DFT results

Task: estimate the HSE06 hybrid DFT result for Cd3HgGe2Te8 (space group C2).
Answer: mean Hg–neighbor distance (4 nearest neighbors) 2.845 Å and mean Cd–neighbor distance (4 nearest neighbors) 2.847 Å

Q: What does HSE06 hybrid DFT give for a (001)-oriented surface of Cr2AgS4 (space group C2/m) (10.5 Å film)?
A: The highest spin moment of any atom is 2.780 μ_B.

Q: What does BEEF-vdW give for La substituting for Zr in ZrS3 (space group P21/m) (1 in 8)?
A: The total spin moment per cell is 0.999 μ_B and the highest spin moment of any atom is 0.070 μ_B.

Task: estimate the r2SCAN+SOC result for P substituting for As in MoAs (space group P3m1) (1 in 18).
Answer: average DOS within approximately ±0.4 eV of the Fermi level 0.450 states/eV per atom

Q: What does rev-vdW-DF2 give for Pd5Sn2 (space group C2/c)?
A: The average DOS within approximately ±0.4 eV of the Fermi level is 0.388 states/eV per atom.

Task: estimate the DFT (PBEsol) result for a neutral F monovacancy (V_F) (site 1 of 3) in a sheet of MgSb2F8 (33-atom cell, from the pure elements).
Answer: formation energy E_f 4.8 eV

Q: What does HISS give for a 2D sheet of HfTiS4 (space group C2/m) (2 layers)?
A: The conduction band minimum below the vacuum level is 5.4 eV.

Task: estimate the optPBE-vdW result for a (010)-oriented surface of LaIrAl (space group Pnma) (6.4 Å film).
Answer: average DOS within approximately ±0.2 eV of the Fermi level 0.603 states/eV per atom

Q: What does DFT-LDA give for ZrPtSSe3 (space group Cm) (remark: doubtful: the gap is so narrow that the bands may be inverted)?
A: The m_e* is 0.45 m₀.

Q: What does PET-MAD-S 1.6 (machine-learned potential) give for V4Ru4Ir5 (space group I4/m)?
A: The formation energy is -0.4 eV/atom.

Q: What does WC give for KHg4Bi2As (space group P4/mmm)?
A: The average DOS within approximately ±0.4 eV of the Fermi level is 0.399 states/eV per atom.

Task: estimate the DFT-LDA result for a neutral Mo-on-Se antisite (site 1 of 2) in Mo2SSe2Te (space group P-6m2) (36-atom cell, from the pure elements) (remark: doubtful: it includes the strain energy of another functional's geometry).
Answer: formation energy E_f 4.8 eV

Task: estimate the PET-OMAD-S (machine-learned potential) result for Sr2BeP2 (space group Cmc21).
Answer: softest optical mode frequency at q = 0 (negative if unstable) 79.81 1/cm

Task: estimate the DFT (PBEsol) result for Fe3Pt2Pd (space group P4/mmm).
Answer: average DOS within approximately ±0.2 eV of the Fermi level 0.636 states/eV per atom, spin polarisation near the Fermi level -43.87 %, modulus of rigidity (Hill average) 105.1 GPa, E_VRH 272.1 GPa, elastic stiffness constant C11 418.9 GPa and elastic stiffness constant C12 81.80 GPa

Task: estimate the r2SCAN meta-GGA result for Mn3FeCoGe3 (space group P6322) (remark: doubtful: it includes the strain energy of another functional's geometry).
Answer: formation energy referenced to the P63/mcm phases of Mn3Fe2Ge3 and Mn3Co2Ge3 8.036 meV atom⁻¹

Task: estimate the PBEsol+DMFT result for a neutral Hg monovacancy (V_Hg) in MnHgSe2 (space group P63/mmc) (32-atom cell).
Answer: largest paramagnetic-state d-shell local moment at long times 3.126 μ_B and highest instantaneous on-site magnetic moment of the d electrons 3.368 μ_B